Computed values

We ran RPBE//rev-vdW-DF2 on the reaction CCHCHC* → CCHCC* + H* on Co(0001) and found that its ETS − EIS, with the adsorbed reactant as initial state is 1.43 eV.

We ran RPBE//rev-vdW-DF2 on the reaction C2* → 2 C* on Ni/Si-terminated NiSi(010) (axes b < a < c) (remark: the surface itself rearranges) and found that its ETS − EIS, with the adsorbed reactant as initial state is 1.44 eV.